Calculated properties

diamond cubic Si (Fd-3m), As on Si's site next to interstitial F, charge +1, spin 1/2, about Cs symmetry, nucleus: Si with 4 Si at 2.35 to 2.36 Å, 4.4 Å from the atom with the most spin / HSE06 (remark: this charge is never the stable one; probably depends on the cell's size; the isotropic part lacks core polarization) / isotropic ²⁹Si hyperfine parameter A$_{iso}$ -22.4 MHz / ²⁹Si dipolar hyperfine coupling T (A∥ = a$_{iso}$ + 2T) -0.21 MHz
Si$_{2}$N$_{2}$O (Cmc2$_{1}$, No. 36), Al–vacancy complex (Al$_\text{Si}$–Va$_\text{N}$), charge -1, spin 1/2, about C1 symmetry, nucleus: Si with 1 O at 1.63 Å and 3 N at 1.70 to 1.73 Å, 2.95 Å from the atom with the most spin / DD-PBE0 on HSE06 geometries (remark: the isotropic part lacks core polarization) / isotropic ²⁹Si hyperfine parameter A$_{iso}$ -29.3 MHz / ²⁹Si dipolar hyperfine coupling T (A∥ = a$_{iso}$ + 2T) -2.12 MHz
alpha-quartz SiO$_{2}$, vacancy–vacancy complex (Va$_\text{O}$–Va$_\text{O}$), charge -1, spin 1/2, about C2 symmetry, nucleus: Si with 3 O at 1.66 to 1.68 Å and 1 Si at 2.53 Å, 2.53 Å from the atom with the most spin, mean of 2 alike / DD-PBE0 on HSE06 geometries (remark: the isotropic part lacks core polarization) / isotropic ²⁹Si hyperfine parameter A$_{iso}$ -551 MHz / ²⁹Si dipolar hyperfine coupling T (A∥ = a$_{iso}$ + 2T) -20.4 MHz
4H-SiC (P6$_{3}$mc, No. 186), Fe interstitial (Fe$_\text{i}$), 4H polytype, charge -1, spin 1/2, about C1 symmetry, nucleus: Si with 4 C at 1.87 to 1.95 Å and 1 Fe at 2.25 Å, 2.25 Å from the atom with the most spin / HSE06 (remark: the isotropic part lacks core polarization) / isotropic ²⁹Si hyperfine parameter A$_{iso}$ 10.8 MHz / ²⁹Si dipolar hyperfine coupling T (A∥ = a$_{iso}$ + 2T) -1.15 MHz
β-Si$_{3}$N$_{4}$, Cr-on-Si substitution (Cr$_\text{Si}$), charge +1, spin 1/2, about Cs symmetry, nucleus: Si with 4 N at 1.72 to 1.76 Å, 3.04 Å from the atom with the most spin, mean of 3 alike / DD-PBE0 on HSE06 geometries (remark: the isotropic part lacks core polarization) / isotropic ²⁹Si hyperfine parameter A$_{iso}$ -21.1 MHz / ²⁹Si dipolar hyperfine coupling T (A∥ = a$_{iso}$ + 2T) -1.71 MHz